Calculated properties

Sc3GaAlN5 in R3m, no. 160 by r²SCAN -> mass density 3.851 g/cm^3, mean nearest-neighbour distance 2.001 Å, a-axis length 3.311 Å, unit cell dimension c 41.10 Å, mean bond length between the Sc site and its 4 nearest neighbours 2.075 Å